Computed values

We ran r2SCAN+rVV10 on ZnYKTe₃ [Cmcm, no. 63] and found that its K_0 is 24 GPa.

When Al₂Ga₂Cu₆HfGe₂ [Immm, no. 71] is calculated with DFT (PBEsol), the calculated energy gap is 0.00 eV.

We ran the study of doping limits (r2SCAN+rVV10, against HSE06's band edges) on Al₅AgS₈ [F4̄3m, no. 216] and found that its p-type dopability limit above the valence band edge is 0.81 eV, its n-type doping limit below the conduction band minimum is 1.07 eV and its lesser of the p-type doping limit above E_V and the n-type doping limit below E_C is 0.81 eV.

We ran r2SCAN+D4 on the (001) surface of BiCu2SbSe4 [Pmn21] and found that its surface energy σ is 0.31 J/m^2.

When KHf2N3 [I4/mmm] (temperature: 300) is calculated with Boltzmann equation in r2SCAN, the average κ_L at 300 K (BTE, r2SCAN) is 28.24 W m⁻¹ K⁻¹, the minimum over directions of the lattice thermal conductivity κ_l at 300 K from r2SCAN Boltzmann transport is 27.43 W m⁻¹ K⁻¹, the lattice thermal conductivity anisotropy ratio κ_max/κ_min at 300 K (BTE, r2SCAN) is 1.09, the r2SCAN Boltzmann-equation mean phonon linewidth relative to frequency at 300 K is 1.10 % and the relative coherence contribution to the lattice thermal conductivity at 300 K (BTE, r2SCAN) is 1.00 %.

We ran r2SCAN meta-GGA on Ru₂Ni₈PrLa [C222, no. 21] (remark: 4f moments left out) and found that its maximum on-site magnetic moment is 1.06 μB, its saturation magnetization is 0.40 T, its magnitude of the spin polarisation of the Fermi-level density of states is 45 % and its energy of the lowest non-ferromagnetic order relative to the ferromagnetic state is 11 meV per magnetic atom.

When Al₄MgBaCSe₆ [F4̄3m, no. 216] is calculated with r2SCAN meta-GGA, the K_0 is 70 GPa.

We ran r2SCAN+U on WRh₂O₆ [P4₂/mnm, no. 136] and found that its crystallographic density D_x is 8.30 g/cm^3 and its E_compound − E_competing phases is -3 meV per atom.

We ran r2SCANh on Be₁₂Zn₄PoSe₁₅ [R3m, no. 160] (spin-unpolarized) and found that its calculated energy gap is 3.16 eV.

When MgAg₆F₁₂ [R3̄, no. 148] is calculated with r2SCAN meta-GGA, the cell volume per atom is 14.1 Å^3/atom.

We ran HSE06+D3 on Ca5SnS6 [P-3m1] and found that its calculated energy gap is 2.21 eV.

When Rh₃Co₃SrAs₄ [P6̄m2, no. 187] is calculated with r2SCAN meta-GGA, the K_0 is 152 GPa.

When LiCuZnSiS4 [Pc] is calculated with r2SCAN meta-GGA, the K_0 is 65 GPa.

When Ti26Ta3Nb3N32 [R32] is calculated with r2SCAN meta-GGA, the heat of formation is -1.79 eV/atom.

We ran r2SCAN+rVV10 on Nb₂TiBaGe₂Sb₂ [Fmmm, no. 69] and found that its K_0 is 68 GPa.

When the (102) face of AlGa₃P₄ [I4̄2m, no. 121] is calculated with r2SCAN meta-GGA, the surface energy σ is 0.95 J/m^2.

We ran r2SCAN meta-GGA on Al₉Ir₂Ba [P6/mmm, no. 191] (spin-unpolarized) and found that its crystallographic density D_x is 5.45 g/cm^3, its cohesive energy per atom is 4.68 eV/atom and its Fermi-level density of states is 0.125 per eV per atom.

When the (100) face of MgKAs [P4/nmm, no. 129] (atoms: as cut) is calculated with HSE06, as a correction to r2SCAN+rVV10, the ionisation energy calculated with HSE06 is 4.28 eV and the electron affinity χ calculated with HSE06 is 1.98 eV.

We ran r2SCAN meta-GGA on AlIrO4 [Cmmm] and found that its crystallographic density D_x is 7.96 g/cm^3, its E_compound − E_competing phases is 41 meV per atom, its cohesive energy per atom is 5.52 eV/atom and its Fermi-level density of states is 0.03 per eV per atom.

We ran r2SCAN meta-GGA on Fe7Rh2Al [P4/mmm] and found that its maximum on-site magnetic moment is 3.16 μB, its saturation magnetization is 1.91 T, its magnitude of the spin polarisation of the Fermi-level density of states is 51 % and its energy of the lowest non-ferromagnetic order relative to the ferromagnetic state is 15 meV per magnetic atom.

We ran r2SCAN meta-GGA on Ba10CuB5N12 [I-42m] and found that its K_0 is 70 GPa.

When BaSnF4 [P4/nmm] is calculated with r2SCAN meta-GGA, the cell volume per atom is 17.4 Å^3/atom.

We ran a learned potential, on a structure that the potential relaxed and DFT didn't on MoNaAs [P2₁/m, no. 11] and found that its volume after relaxation with a machine-learning interatomic potential instead of DFT is 20.47 Å^3/atom, its ΔE_f with both energy and relaxation from an ML potential instead of DFT is -0.325 eV/atom and its MLIP energy above competing phases (MLIP-relaxed structure, no DFT relaxation) is 61 meV per atom.

We ran r2SCAN+U on the (101̄) face of V₂Y₅O₁₂ [P1̄, no. 2] and found that its H adsorption energy at an anion site is -0.77 eV.